{"formula": "SrCaCl₄", "sg": "P4/mmm", "xc": "PET-OMat-S (machine-learned potential)", "remark": "doubtful: the cell and its end members may not have kept one structure", "energy of mixing from SrCl2 and CaCl2 in the Fm-3m structure [meV/atom]": 6.704}